DFT results

- AlNbO4 (space group P2/c): mBJ calculated min. direct gap 4.148 eV
- BaLaH5 (space group C2/c): PET-MAD-S 1.6 (machine-learned potential) atomic volume 15.9 Å³ per atom
- CsAgPo (space group P4/nmm): DFT (PBEsol) calculated bandgap energy 0.30 eV
- FeCo3Sn8 (space group P422): BEEF-vdW density of electronic states g(E) within roughly 0.4 eV on either side of the Fermi level 0.787 states/eV per atom, ΔE_mix vs. I4/mcm FeSn2 and I4/mcm CoSn2 20.40 meV atom⁻¹
- ZrTaMo2 (space group Fm-3m): DFT (PBEsol) atomic volume 17.1 Å³ per atom
- NaAlPoTe (space group Ima2): PET-MAD-S 1.6 (machine-learned potential) formation enthalpy -0.72 eV per atom
- ordered ZnS0.6Se0.4 (space group I-4m2): PET-OMat-S (machine-learned potential) formation enthalpy -0.77 eV per atom
- Ir3PtSn8 (space group Pm-3m): DFT (PBEsol) (remark: doubtful) density of electronic states g(E) within roughly 0.4 eV on either side of the Fermi level 0.351 states/eV per atom, ΔE_mix vs. Fm-3m PtSn2 and Fm-3m IrSn2 -18.89 meV atom⁻¹
- Ti2VC3 (space group Immm): hybrid DFT (HSE06) Debye temperature (elastic) 1011 K
- ordered Sn0.25Ge0.75 (space group P3m1), under uniaxial strain of -3% in the [11-20] direction: MACE-MPA-0 (machine-learned potential) atomic volume 25.9 Å³ per atom
- AgAuCuVTe4 (space group P222): DFT (PBEsol) atomic volume 27.9 Å³ per atom
- CaCdC4N4S4 (space group C2): hybrid DFT (HSE06) (remark: doubtful: two programs disagree under PBEsol) β (conventional cell) 96.11 °
- ordered Ba0.25Sr0.75O (space group Pm-3m), biaxially strained by +2% in the (001) plane, cell otherwise fixed: DFT (PBEsol) lowest zone-center optical phonon frequency (negative if imaginary) 59.80 1/cm
- Ni2Zn2Ge (space group P-3m1): DFT (PBEsol) atomic volume 13.3 Å³ per atom
- Au3Ag2 (space group C2/m): DFT (r2SCAN) density of electronic states g(E) within roughly 0.2 eV on either side of the Fermi level 0.249 states/eV per atom
- SnHgTeSe (space group Cm): DFT (PBEsol) atomic volume 31.5 Å³ per atom
- CaYIr3Rh (space group R3m): PET-OMAD-S (machine-learned potential) incompressibility 175 GPa
- TiGaB (space group P-6m2): DFT-LDA Debye temperature (elastic) 630.1 K
- CaBiS3 (space group C2/m): r²SCAN+SOC atomic volume 27.4 Å³ per atom
- TaPt (space group P4/mmm): DFT (r2SCAN) atomic volume 16.1 Å³ per atom
- BeCdHgZnS4 (space group Pm): PET-MAD-S 1.6 (machine-learned potential) G_VRH 26.64 GPa, Young's modulus (Voigt–Reuss–Hill average) 70.91 GPa, Poisson's ratio νH in the Hill approximation 0.331, longitudinal wave velocity of the polycrystalline aggregate 4.532 km/s, S-wave velocity of the polycrystalline material 2.279 km/s, Debye temperature (elastic) 276.4 K
- K2RuZnC6N6 (space group Fm-3m): hybrid DFT (HSE06) calculated bandgap energy 4.90 eV
- PtPd2 (space group P-3m1): optB88-vdW atomic volume 15.4 Å³ per atom
- ordered In0.5Al1.5O3 (space group R-3): AM05 atomic volume 10.3 Å³ per atom
- TaW2Ti (space group Imm2): PBEsol+DMFT largest long-lived d-shell local moment in the paramagnetic state 0.120 μB, maximum short-time (τ = 0) d-shell moment 1.589 μB, QP mass enhancement 1.046
- Ba2MgInAu4Zn4 (space group C2/m): optPBE-vdW density of electronic states g(E) within roughly 0.4 eV on either side of the Fermi level 0.449 states/eV per atom
- MoPt2-type VNi2, -1.6% equibiaxial strain in (001): DFT (PBEsol) density of electronic states g(E) within roughly 0.2 eV on either side of the Fermi level 0.799 states/eV per atom, average vF 3.649 10⁵ m/s, strain energy Es 8.190 meV atom⁻¹, average in-plane normal stress (+ tensile, − compressive) -7.760 GPa
- In2Al5P3Sb4 (space group R3m): hybrid DFT (HSE06) conduction-band effective mass 0.16 m_0
- Sc2In2Ga3N7 (space group R3m): r²SCAN+D3(BJ)-ATM conduction-band effective mass 0.33 m_0
- ordered Cs1.5Rb0.5AuAs (space group Pm), keeping the Cs3RbAu2Sb2 lattice: DFT (PBEsol) lowest zone-center optical phonon frequency (negative if imaginary) 20.62 1/cm
- BaMg2CdGa (space group I4mm): DFT (PBEsol) intrinsic resistivity at 300 K 31.4 μΩ-cm
- Nb2WC2 (space group R3m): r²SCAN+SOC formation enthalpy -0.46 eV per atom